Formula, Space group, Case, Method, Result
OsTi, Pm-3m, on the lattice of HfOs, DFT (PBE), N(E) within ~0.2 eV of E_F 0.196 states/eV per atom; average Fermi velocity 6.103 10⁵ m/s; direction-averaged ω_p 3.463 eV; directionally averaged resistivity–mean free path product 26.80 10⁻¹⁶ Ω m²
niobium digermanide (NbGe2), I4/mmm, at 3 GPa, WC+SOC, N(E) within ~0.2 eV of E_F 0.308 states/eV per atom; average Fermi velocity 6.938 10⁵ m/s